Simulation summary

DFT-PBEsol gives tetragonal Er2BiO2 (I4/mmm, tetragonal) (using the La2BiO2 cell parameters) a mean NN distance of 2.560 angstrom and an average Er-site bond length (4 nearest neighbors) of 2.248 angstrom.
DFT-PBEsol gives orthorhombic YLuInF7 (Amm2, orthorhombic) a softest optical mode frequency at q = 0 (negative if unstable) of -62.90 cm⁻¹, an average electronic part of the relative permittivity of 2.677 and a static refractive index n(0) averaged over directions of 1.636.